At the transition-state theory on ωB97M-V//r²SCAN+rVV10 level, the reaction O-H* + RuCpEt(CO)2 → O-Ru(C5H5)(CO)2* + C2H6 (RuCpEt(CO)2 = dicarbonyl(cyclopentadienyl)(ethyl)ruthenium) at a full inhibitor layer of acetic acid (bound by AcOH + OH* → C2H3O2* + H2O; 3.4 per nm²), less one molecule per cell, on amorphous SiO2 with 4.1 OH per nm² (1.45 nm² cell, gas at 10 Pa) (remark: not checked against measurements; one patch of a glass that a learned potential made; the slab has a lower form; with estimated vibrations) shows a log10 of the net turnover frequency in s⁻¹ at 150 °C, neglecting competing reactions of -11.2, a log10 of the net turnover frequency in s⁻¹ at 250 °C, neglecting competing reactions of -9.3 and a log10 of the net turnover frequency in s⁻¹ at 350 °C, neglecting competing reactions of -8.0.